Simulation summary

According to r2SCAN, the (307)[010] symmetric tilt GB in C11b-structured MoSi2 has a largest interstitial void radius, measured to the nearest nucleus of 2.10 Å. According to r2SCAN, the asymmetric 46.8° grain boundary (1 -12 8)/(14 -3 2) (Σ19) in bcc Mo has a largest interstitial void radius (void center to nearest nucleus) of 2.21 Å. At the r2SCAN level, the Σ13(510) symmetric tilt grain boundary about the [001] axis in fcc aluminum shows a largest interstitial void radius, measured to the nearest nucleus of 2.31 Å. At the r2SCAN level, the Σ5 (310)[001] symmetric tilt grain boundary in diamond-cubic Si shows a largest interstitial void radius, measured to the nearest nucleus of 2.53 Å. According to r2SCAN, the asymmetric 52.2° grain boundary (3 -4 0)/(2 -11 10) (Σ75) in CsCl-type RuAl has a largest interstitial void radius (void center to nearest nucleus) of 2.21 Å. According to r2SCAN, the Σ61 (954)[-111] symmetric tilt grain boundary in fcc Ir has a largest interstitial void radius, measured to the nearest nucleus of 2.25 Å. According to r2SCAN, the asymmetric 40.5° grain boundary (5 -14 3)/(-5 -13 6) (Σ23) in CsCl-type NiAl has a largest interstitial void radius (void center to nearest nucleus) of 2.06 Å.